Computed values

InGa2AlSb4 (space group P-42m) (ε_biax = +1% in the (001) plane) was studied in r²SCAN (remark: without LO-TO splitting), where its highest optical phonon frequency at Γ equals 304 cm⁻¹.

Sc2HfN (space group Immm) (+1.2% biaxial strain in the (001) plane) was studied in HSE06, where its average volume per atom equals 18.5 Å^3/atom.

InGa3Te2S2 (space group P3m1) (at 6 GPa) was studied in PET-OMat-S+D3(BJ) (machine-learned potential), where its minimum optical phonon frequency ω_min at the Γ point (imaginary modes negative) equals 31.04 cm⁻¹.

Within SevenNet-l3i5 (machine-learned potential), Nb2MoCo (space group P4/mmm) (+1.2% strain applied along the [001] axis) is found to have a minimum optical phonon frequency ω_min at the Γ point (imaginary modes negative) of 21.48 cm⁻¹.